Computed values

gas-phase dissociative electron attachment e⁻ + AlMe2(iPr) → AlMe(iPr)⁻ + CH3 | r2SCAN-D4//ωB97X-D3(BJ) (remark: not checked against measurements) | thermodynamic threshold (T = 0 K) 2.42 eV
gas-phase negative ion formation via e⁻ + SiCl₂(OH) → SiCl(OH)⁻ + Cl | PBE0-D3(BJ)//ωB97X-D3(BJ) (remark: not checked against measurements) | thermodynamic threshold (T = 0 K) 2.32 eV
the gas-phase dissociative electron attachment e⁻ + SbH2(SiMe3) → SbH(SiMe3) + H⁻ | CCSD(T)//ωB97X-D3(BJ) (remark: not checked against measurements) | thermodynamic threshold (T = 0 K) 2.05 eV
e + GeH₃I → I + GeH₃+ + 2e (dissociative ionization, gas phase) | r2SCAN-D4//ωB97X-D3(BJ) (remark: not checked against measurements) | thermodynamic threshold (T = 0 K) 10.94 eV
the gas-phase ion-pair formation e⁻ + HfCpMe2 → HfMe2⁺ + Cp⁻ + e⁻ | PBE0-D3(BJ)//ωB97X-D3(BJ) (remark: not checked against measurements) | thermodynamic threshold (T = 0 K) 8.96 eV
the gas-phase dissociative electron attachment e⁻ + SiH3F → SiH2F⁻ + H | r2SCAN-D4//ωB97X-D3(BJ) (remark: not checked against measurements) | thermodynamic threshold (T = 0 K) 2.48 eV
gas-phase dissociative electron attachment e⁻ + NsBu2 → CH3CH2CHNCH(CH3)CH2CH3 + CH3⁻, parent molecule: di-sec-butylaminyl radical | B2GP-PLYP-D3(BJ)//ωB97X-D3(BJ) (remark: not checked against measurements) | thermodynamic threshold (T = 0 K) 0.76 eV
gas-phase dissociative ionization e⁻ + GeCl4(PMe3) → GeCl3(PMe3)⁺ + Cl + 2 e⁻ | ωB97M-V//ωB97X-D3(BJ) (remark: not checked against measurements) | thermodynamic threshold (T = 0 K) 8.96 eV